Simulation summary

bare Ru(0001) surface, reaction RuO4 → RuO3* + O* at a full inhibitor layer of isopropanol (bound by iPrOH → C3H7O* + ½ H2; 3.8 per nm²), slab cell with a surface area of 1.57 nm² / optB88-vdW//r2SCAN+rVV10 (remark: not checked against measurements; the inhibitors move aside, over an unknown barrier) / reaction energy from the separated reactants to the adsorbed products -4.99 eV
α-BeO, P substituting for O, defect charge -1, concentration 1e20 cm⁻³, carrier-phonon scattering not included / PBEsol (partly with r2SCAN force constants) + T-matrix and Boltzmann transport (remark: the same calculation in r2SCAN missed its lab check on dopants that give free carriers; the defect's scattering is probably a little low; the change in the bonds probably reaches beyond the atoms calculated) / mean defect scattering rate of 3 THz phonons 1.2 ns⁻¹ / mean defect scattering rate of 4 THz phonons 5.1 ns⁻¹ / mean defect scattering rate of 6 THz phonons 76 ns⁻¹ / mean defect scattering rate of 8 THz phonons 180 ns⁻¹ / mean defect scattering rate of 12 THz phonons 130 ns⁻¹ / mean defect scattering rate of 16 THz phonons 120 ns⁻¹
H-terminated 4H-SiC(0001) (one H per surface Si atom), etch step (*C)2SiF2 + HF(g) → (*C)SiF3 + *CH (HF breaking the Si-C back bond; once the site has reacted with 1 HF), 0.98 nm² slab model / r2SCAN+rVV10 (remark: this method missed its lab check on barriers; on the hexagonally stacked one of this polytype's two terraces) / ΔE‡ relative to the adsorbed reactants 2.04 eV / transition state energy ETS referenced to the free reactants 1.83 eV
beta-Ga2O3, Si–C defect pair (Si(Ga)–C(O)), charge state -1, O site with 4 Ga neighbours at 1.87–2.07 Å and Ga site with 4 O neighbours at 1.84–1.87 Å / r2SCAN (remark: such values missed their lab check, which had only other elements) / Ga 2p binding energy shift relative to defect-free bulk in the initial-state approximation (single atom 2.5 Å from the defect centre) -0.90 eV / Ga 2p core-electron binding energy shift ΔCEBE referenced to defect-free bulk (initial-state model, mean of 2 atoms at a distance of 2.6 Å from the defect centre) -0.96 eV / Ga 2p binding energy shift relative to defect-free bulk in the initial-state approximation (single atom 3.1 Å from the defect centre) -0.07 eV